| crystal | case | method | remark | host-band free-carrier density normalised to the dopant density |
|---|---|---|---|---|
| Zn-doped 4H-SiC (P6₃mc, 1.3×10²¹ cm⁻³, 2.78% of C sites substituted) | charge-neutral periodic doping, hexagonal site bonded to 4 silicon atoms, cell fixed to the undoped r2SCAN lattice, dopant site symmetry 3m, no spin-orbit interaction | LAK on r2SCAN geometries | not checked against measurements; another form is close in energy, and other methods may prefer it; one dopant per cell can't show mixed charge states | 0.00 |